Crystal  System  Method  Remark  Result
melt-quenched amorphous O-Al-Hf (25 at.% Al and 12.5 at.% Hf, balance O)  Be(Al) defect, mean over sites, Fermi level at the valence band's top, against hcp Be and fcc Al  r²SCAN  the same calculation in HSE06 failed its lab check; a learned potential made the glass  formation energy (charge 0) 3.80 eV; formation energy (charge -1) 4.12 eV
amorphous Ca40Al33Si27 oxide  -  r2SCAN+rVV10  a learned potential made the glass  harmonic heat capacity (100 K) 0.284 J/(g K); harmonic heat capacity (150 K) 0.443 J/(g K); harmonic heat capacity (200 K) 0.569 J/(g K); harmonic heat capacity (250 K) 0.668 J/(g K); harmonic heat capacity (300 K) 0.746 J/(g K); harmonic heat capacity (400 K) 0.856 J/(g K)
melt-quenched amorphous Hf0.54Sc0.25Zr0.21O1.88  -  r2SCAN+rVV10  a learned potential made the glass; this method failed its lab check; its conductivities tend to be low  Allen-Feldman thermal conductivity (100 K) 0.422 W/(m K); Allen-Feldman thermal conductivity (150 K) 0.607 W/(m K); Allen-Feldman thermal conductivity (200 K) 0.744 W/(m K); Allen-Feldman thermal conductivity (250 K) 0.842 W/(m K); Allen-Feldman thermal conductivity (400 K) 0.996 W/(m K); Allen-Feldman thermal conductivity (500 K) 1.04 W/(m K)
melt-quenched amorphous Si0.57Al0.43O1.78  -  r2SCAN+rVV10  a learned potential made the glass  mean Born charge (Al) 2.68 e; mean Born charge (O) -1.66 e; mean Born charge (Si) 3.19 e